DFT results

We ran r²SCAN on the hafnium zirconium carbide Hf2ZrC2 (space group C2/m) and found that its magnetic moment per atom is 0.00 μB/atom.
When intermetallic AcPd2Sn2 (space group Fddd) is calculated with r²SCAN, the magnetic moment per atom is 0.00 μB/atom.
When Gd2Mo3O12 (space group C2/c) is calculated with r²SCAN (remark: the magnetic order is undecided), the magnetic moment per atom is 0.82 μB/atom.
When Cd3SeS2 (space group Cc) is calculated with r²SCAN, the magnetic moment per atom is 0.00 μB/atom.
When the yttrium nickel copper silicide YNiCuSi2 (space group I-4m2) is calculated with r²SCAN, the magnetic moment per atom is 0.00 μB/atom.
We ran r2SCAN+U on clinoenstatite-type MgGeO3 and found that its magnetic moment per atom is 0.00 μB/atom.
When Li11TiAs5 (space group Cm) is calculated with r²SCAN, the magnetic moment per atom is 0.00 μB/atom.
When PtTeO4 (space group P42/m) is calculated with r²SCAN, the magnetic moment per atom is 0.00 μB/atom.
We ran r²SCAN on CuY3SiSe7 (space group P63) and found that its magnetic moment per atom is 0.00 μB/atom.
When AgZnGaTe3 (space group Cm) is calculated with r2SCAN+rVV10, the magnetic moment per atom is 0.00 μB/atom.
When intermetallic Ti5Ru (space group C2/m) is calculated with r²SCAN, the magnetic moment per atom is 0.00 μB/atom.
We ran r²SCAN on intermetallic Mg8In (space group C2/m) and found that its magnetic moment per atom is 0.00 μB/atom.
When intermetallic Ti2Pd3Pt3 (space group P63/mmc) is calculated with r²SCAN, the magnetic moment per atom is 0.00 μB/atom.
We ran r2SCAN+rVV10 on SbAsSe3 (space group Pnma) and found that its magnetic moment per atom is 0.00 μB/atom.
We ran r2SCANh on the indium aluminum arsenide InAl3As4 (space group P-43m) and found that its magnetic moment per atom is 0.00 μB/atom.
When CuSrSF (space group P4/nmm) is calculated with rev-vdW-DF2, the magnetic moment per atom is 0.00 μB/atom.